DFT results

With r²SCAN+U, we obtain for LiVSb2O7 (space group P-1, triclinic) a heat of formation of -1.96 eV atom⁻¹.

Calculations on RbSbAsF7 (space group P-1, triclinic) with r²SCAN+D3 yield a cell volume per atom of 17.1 Å³/atom.